First-principles data

PBEsol gives ZrSn$_3$Se$_8$ in P$\bar{3}$m1, No. 164 a direction-averaged hole mass m$_h$ (harmonic mean) of 0.260 mₑ.
r2SCAN gives Al$_3$InSc$_2$N$_6$ in Pm, No. 6 a direction-averaged hole mass m$_h$ (harmonic mean) of 0.547 mₑ and a maximum zone-centre phonon frequency ω$_{max}$ of the modelled cell of 734.7 cm⁻¹.
r2SCAN gives CaGa2Bi2O7 in R32 (remark: doubtful) a direction-averaged hole mass m$_h$ (harmonic mean) of 2.880 mₑ.
PBEsol gives BaSn3O4 in P-62c a direction-averaged hole mass m$_h$ (harmonic mean) of 0.803 mₑ, a Hill shear modulus of 21.67 GPa, an isotropic Young's modulus in the Voigt–Reuss–Hill (VRH) scheme of 55.36 GPa, an elastic constant C$_{11}$ of 54.11 GPa and an elastic constant C$_{12}$ of 33.70 GPa.
r2SCAN+D3(BJ) gives AuLa$_2$LiO$_2$Te$_2$ in P$\bar{4}$m2, No. 115 a direction-averaged hole mass m$_h$ (harmonic mean) of 0.427 mₑ.
PBEsol gives HfTiSi4C6 in Cm a direction-averaged hole mass m$_h$ (harmonic mean) of 1.071 mₑ.
r2SCAN predicts that RaMgSbH in P3m1 has a direction-averaged hole mass m$_h$ (harmonic mean) of 0.477 mₑ.
r2SCAN predicts that VLi$_5$O$_5$ in C2/m, No. 12 (remark: doubtful) has a direction-averaged hole mass m$_h$ (harmonic mean) of 1.500 mₑ.
PBEsol predicts that KTlRb$_2$H$_4$ in Cmmm, No. 65 has a direction-averaged hole mass m$_h$ (harmonic mean) of 0.934 mₑ, a Hill shear modulus of 10.68 GPa, an isotropic Young's modulus in the Voigt–Reuss–Hill (VRH) scheme of 25.95 GPa, a Poisson's ratio from the Hill-averaged bulk and shear moduli of 0.215 and a polycrystalline longitudinal sound velocity of 2.769 km/s.
r2SCAN gives CaPbS$_2$ in R$\bar{3}$m, No. 166 a direction-averaged hole mass m$_h$ (harmonic mean) of 0.347 mₑ.
r2SCAN predicts that CdZnSrF$_6$ in P312, No. 149 (remark: doubtful) has a direction-averaged hole mass m$_h$ (harmonic mean) of 4.571 mₑ.
HISS predicts that InNa$_2$CsCl$_6$ in R3, No. 146 (remark: doubtful) has a direction-averaged hole mass m$_h$ (harmonic mean) of 2.707 mₑ.
mTASK predicts that CsRbCdCa2O4 in Cm (remark: doubtful) has a direction-averaged hole mass m$_h$ (harmonic mean) of 2.756 mₑ.
PBEsol predicts that ordered NaBr$_{0.25}$Cl$_{0.75}$ in Amm2, No. 38 (remark: doubtful) has a direction-averaged hole mass m$_h$ (harmonic mean) of 2.533 mₑ.
mBJ predicts that VCu$_2$LiSeS$_3$ in Cm, No. 8 has a direction-averaged hole mass m$_h$ (harmonic mean) of 0.996 mₑ.
MS2 predicts that CaRb$_2$ClI$_3$ in Immm, No. 71 (remark: doubtful) has a direction-averaged hole mass m$_h$ (harmonic mean) of 1.643 mₑ.